{"compound": "Pt5Ag2Zn", "space_group": "I4/mmm", "method": "r2SCAN meta-GGA", "absorption cross section per unit volume of a small sphere in water from 400 to 700 nm [μm²/μm³]": 13, "absorption cross section per unit volume of a small sphere in water from 700 to 1350 nm [μm²/μm³]": 3.0}